First-principles data

- MeCp-precovered Ru(0001) (1.9 ligands/nm²) with adsorbed N2, 1.59 nm² cell: rev-vdW-DF2 shortest interfacial N–Ru bond, adsorbate N to surface Ru 1.94 angstrom, N–N bond length in the adsorbate 1.13 angstrom